| compound | space group | case | theory | remark | surface energy per unit area [J m⁻²] |
|---|---|---|---|---|---|
| strontium calcium magnesium phosphide (SrCaMgP2) | Cmc21 | (001) surface | r2SCAN | may be polar | 0.82 |
| Cr3Si-type trimolybdenum silicide | - | (310) surface | r2SCAN | - | 2.92 |
| BaAs2P | C2/m | (22-1) surface | r2SCAN+rVV10 | - | 0.66 |
| sodium lanthanum niobium oxide (NaLaNb2O7) | I-4m2 | (001) surface | r2SCAN | - | 0.56 |
| AsF5 | P63/mmc | (10-11) surface | r2SCAN+rVV10 | - | 0.11 |
| NbSiO4 | I41/amd | (100) surface | r2SCAN | - | 0.85 |
| titanium zinc nitride (Ti3Zn2N) | P4132 | (310) surface | PBEsol | - | 2.28 |
| Os2Sn3 | P-4c2 | (112) surface | r2SCAN | may be polar | 1.51 |
| intermetallic TaZn3 | Pm-3m | (110) surface | r2SCAN | - | 2.24 |
| terbium rhodium oxide (TbRhO3) | Pnma | (101) surface | r2SCAN+U | may be polar | 2.01 |
| calcium gold nitride (Ca2AuN) | Cmcm | (011) surface | r2SCAN | - | 0.78 |
| SrCo2H6 | Pmma | (111) surface | r2SCAN | - | 0.68 |
| phosphoryl bromide | Pnma | (122) surface | r2SCAN+rVV10 | - | 0.14 |
| thorium nickel phosphide (ThNi5P2) | Immm | (110) surface, non-spin-polarized | PBEsol | - | 1.73 |
| Ni2O(SO4) | I41/amd | (110) surface | r2SCAN+U | - | 0.97 |
| tantalum vanadium carbide (TaV5C3) | C2/m | (10-1) surface | r2SCAN | - | 3.06 |
| titanium chromium germanide (Ti4Cr2Ge5) | Ibam | (120) surface | r2SCAN | - | 1.75 |
| molybdenum manganese arsenide (MoMnAs2) | Pmn21 | (101) surface | r2SCAN | - | 1.15 |
| ErMn2Ge2 | I4/mmm | (102) surface | r2SCAN | - | 1.26 |
| intermetallic Fe2TiGa | Fm-3m | (110) surface | r2SCAN | - | 1.79 |
| scandium germanide (Sc5Ge3) | P63/mcm | (10-12) surface | r2SCAN | - | 1.36 |
| Y2CoSe | Cmcm | (010) surface | r2SCAN | - | 0.48 |
| CdZn2Te3 | Cc | (101) surface | r2SCAN+rVV10 | - | 0.41 |
| BaSrTi2O6 | P4/mmm | (001) surface | r2SCAN+U | - | 1.12 |
| intermetallic Fe3Rh | P4/mmm | (201) surface | r2SCAN | - | 2.61 |
| realgar (arsenic(II) sulfide) | P21/c | (22-1) surface | r2SCAN+rVV10 | - | 0.19 |
| GeIrO4 | Cmmm | (100) surface | r2SCAN | - | 1.22 |
| lanthanum orthoferrite (LaFeO3) | - | (120) surface | r2SCAN+U | - | 1.32 |
| Pd4InSi | Pnma | (102) surface | PBEsol | - | 1.51 |
| β-NaFeO2-type magnesium silicon nitride | - | (210) surface | r2SCAN+rVV10 | may be polar | 2.52 |
| barium oxide (BaO3) | P-421m | (211) surface | r2SCAN | may be polar | 0.71 |
| thulium platinum boride (TmPt2B) | P6222 | (0001) surface | r2SCAN | - | 1.90 |